Computed values

When Pd5Cu3 (space group P4/mmm, #123) is calculated with r²SCAN+D3(BJ)-ATM, the mean density of states in a window of roughly ±0.2 eV centred on EF is 0.952 states/eV per atom.
When beta-ditantalum nitride (+2.4% strain along the [1-100] axis, no transverse cell relaxation) is calculated with DFT-r2SCAN, the mean density of states in a window of roughly ±0.2 eV centred on EF is 0.343 states/eV per atom and the uniaxial tensile stress (negative in compression) is 11.09 GPa.
We ran HSE12s on PdCo2PtSn2 (space group P3m1) (on the lattice of PdCo2PtGe2) and found that its mean density of states in a window of roughly ±0.2 eV centred on EF is 0.529 states/eV per atom.
We ran r²SCAN+rVV10 on CrV3P4 (space group Pm, #6) (under biaxial strain of +2% in the (001) plane) and found that its mean density of states in a window of roughly ±0.2 eV centred on EF is 0.541 states/eV per atom.
When Hf6ZnBi2 (space group P-62m, #189) is calculated with DFT-r2SCAN, the mean density of states in a window of roughly ±0.2 eV centred on EF is 0.410 states/eV per atom.
We ran DFT (LDA) on nickel germanide (space group C2/m, #12) (under biaxial strain of +1.5% in the (001) plane) and found that its mean density of states in a window of roughly ±0.2 eV centred on EF is 0.422 states/eV per atom.
We ran DFT-PBEsol on Ni2Cu2Al3 (space group I4mm, #107) and found that its mean density of states in a window of roughly ±0.2 eV centred on EF is 0.341 states/eV per atom.
When Y2Pd6Al (space group C2/m, #12) is calculated with DFT-r2SCAN, the mean density of states in a window of roughly ±0.2 eV centred on EF is 0.326 states/eV per atom.
When HfRh5 (space group Cmmm, #65) (at p = 4 GPa) is calculated with DFT-PBEsol, the mean density of states in a window of roughly ±0.2 eV centred on EF is 1.100 states/eV per atom.
We ran DFT-r2SCAN on Tl5Sn3 (space group P4/mmm, #123) and found that its mean density of states in a window of roughly ±0.2 eV centred on EF is 0.474 states/eV per atom.
We ran DFT-r2SCAN on ScRh2CoB (space group P4/mmm, #123) and found that its mean density of states in a window of roughly ±0.2 eV centred on EF is 0.275 states/eV per atom, its electron spin polarization in an energy window around EF is -83.37 % and its largest on-site spin moment is 1.206 μ_B.
When Y2O (space group P-3m1, #164) is calculated with SCAN+rVV10, the mean density of states in a window of roughly ±0.2 eV centred on EF is 0.980 states/eV per atom and the mean Fermi velocity ⟨vF⟩ is 2.915 10⁵ m/s.
We ran BEEF-vdW on Si5C2Sn3 (space group Cm) (-1% uniaxial strain along [010]) and found that its mean density of states in a window of roughly ±0.2 eV centred on EF is 0.183 states/eV per atom.
We ran DFT-r2SCAN on RhAuCu4 (space group Pmmm, #47) (under biaxial strain of +1.5% in the (001) plane) and found that its mean density of states in a window of roughly ±0.2 eV centred on EF is 0.690 states/eV per atom, its strain-induced change in total energy is 2.841 meV atom⁻¹ and its avg. in-plane stress (+ = tension) is 2.300 GPa.
We ran DFT-PBEsol on TiTa7 (space group P4/mmm, #123) (with the lattice vectors of TiW7) and found that its mean density of states in a window of roughly ±0.2 eV centred on EF is 1.364 states/eV per atom.
We ran GFN1-xTB (tight binding) on Ge2Si5C (space group P3m1, #156) and found that its mean density of states in a window of roughly ±0.2 eV centred on EF is 0.065 states/eV per atom.
We ran SCAN+rVV10 on Nb5Cr (space group P4/mmm, #123) and found that its mean density of states in a window of roughly ±0.2 eV centred on EF is 1.231 states/eV per atom.
We ran DFT-r2SCAN on Pb2SiGe2 (space group Cm, #8) (+2% strain along the [100] axis, no transverse cell relaxation) (remark: doubtful: the k-mesh, or the interpolation on it, may be too coarse) and found that its mean density of states in a window of roughly ±0.2 eV centred on EF is 0.152 states/eV per atom.
When Pt2CoAl4 (space group P4/mmm, #123) is calculated with DFT-HSE06, the mean density of states in a window of roughly ±0.2 eV centred on EF is 0.221 states/eV per atom, the electron spin polarization in an energy window around EF is 22.47 %, the Voigt–Reuss–Hill shear modulus is 71.68 GPa, the VRH Young's modulus is 186.6 GPa, the C11 is 277.5 GPa and the C12 is 70.75 GPa.
We ran BLYP on FeCo2PtNi4 (space group Pmmm, #47) and found that its mean density of states in a window of roughly ±0.2 eV centred on EF is 1.073 states/eV per atom, its electron spin polarization in an energy window around EF is -69.27 % and its largest on-site spin moment is 2.761 μ_B.
When CrV2MoN4 (space group P-3m1, #164) (under biaxial strain of +1% in the (0001) plane) is calculated with SCAN+rVV10, the mean density of states in a window of roughly ±0.2 eV centred on EF is 0.352 states/eV per atom, the strain-induced change in total energy is 4.097 meV atom⁻¹ and the avg. in-plane stress (+ = tension) is 7.408 GPa.
When AuAg (space group R-3m, #166) is calculated with BEEF-vdW, the mean density of states in a window of roughly ±0.2 eV centred on EF is 0.286 states/eV per atom, the mean Fermi velocity ⟨vF⟩ is 13.40 10⁵ m/s, the Voigt–Reuss–Hill shear modulus is 22.95 GPa, the VRH Young's modulus is 63.77 GPa, the relative energy E_rel (reference: I41/amd structure) is 13.06 meV atom⁻¹ and the polycrystalline Poisson's ratio ν (Hill average) is 0.390.
We ran r²SCAN+SOC on AgCu2Sn4 (space group R-3m, #166) and found that its mean density of states in a window of roughly ±0.2 eV centred on EF is 0.375 states/eV per atom.
When zeta-phase Ta4C3 is calculated with DFT-HSE06, the mean density of states in a window of roughly ±0.2 eV centred on EF is 0.179 states/eV per atom.
When W2B3 (space group Cmcm, #63) is calculated with SCAN+rVV10, the mean density of states in a window of roughly ±0.2 eV centred on EF is 0.359 states/eV per atom.
When ZrTa3Al2 (space group Fmm2, #42) (with the lattice vectors of ZrTa3Ga2) is calculated with DFT-r2SCAN, the mean density of states in a window of roughly ±0.2 eV centred on EF is 0.446 states/eV per atom.
We ran mBEEF on Cr4FeIr4 (space group Imm2, #44) (remark: doubtful: the average over energy may be far from the value at the Fermi level itself, and can even change the other way) and found that its mean density of states in a window of roughly ±0.2 eV centred on EF is 1.111 states/eV per atom.
When V6CrGe (space group Pm-3) (at 9 GPa) is calculated with TPSS, the mean density of states in a window of roughly ±0.2 eV centred on EF is 0.792 states/eV per atom.
When AlBiS (space group Cmc2_1, #36) (under biaxial strain of -3% in the (001) plane) is calculated with SCAN, the mean density of states in a window of roughly ±0.2 eV centred on EF is 0.126 states/eV per atom and the avg. in-plane stress (+ = tension) is -3.083 GPa.
We ran DFT (LDA) on V2GaC MAX phase and found that its mean density of states in a window of roughly ±0.2 eV centred on EF is 0.574 states/eV per atom.
When Nb3Au2 (space group I4/mmm, #139) (uniaxial [001] strain of -1.5%) is calculated with vdW-DF2, the mean density of states in a window of roughly ±0.2 eV centred on EF is 0.687 states/eV per atom.
We ran DFT-PBEsol on Ti5ZnPb2 (space group I4/mmm, #139) and found that its mean density of states in a window of roughly ±0.2 eV centred on EF is 1.185 states/eV per atom.